1. Sc4Zr (space group Cmmm): r²SCAN plasma energy 1.43 eV, Fermi velocity v_F (rms) 1.47 ×10⁵ m/s, electrical resistivity times electron MFP 38.7 ×10⁻¹⁶ Ω m², plasma frequency along the direction where it is lowest 1.30 eV, maximum plasma frequency 1.55 eV, best-axis ρλ 32.5 ×10⁻¹⁶ Ω m²
2. NbRuPtGa (space group I-4m2): r²SCAN interband ε_2 at 0.5 eV 53, interband ε_2 at 0.75 eV 49, interband ε_2 at 1 eV 35, interband ε_2 at 1.25 eV 29, interband ε_2 at 1.5 eV 37, interband ε_2 at 2 eV 26